Computed values

- CdBeO2 [Pca21]: PET-MAD, harmonic, on a structure that the potential relaxed and DFT didn't MLIP-predicted lowest ω_opt(Γ) (< 0 if imaginary) 27 cm^-1, highest zone-centre mode wavenumber from an ML force field neglecting LO/TO splitting 996 cm^-1, lowest phonon frequency at cell-doubling wavevectors from a machine-learning potential (negative if imaginary) 14 cm^-1, largest imaginary phonon frequency from a machine-learning potential (given as negative, 0 if none) 0 cm^-1, maximum phonon frequency (machine-learning potential) 1012 cm^-1, MLIP-predicted mean phonon wavenumber 420 cm^-1
- Sn2ScSbS6(001) slab [P2_1, #4]: r²SCAN+rVV10 γ_surf 0.4 J m-2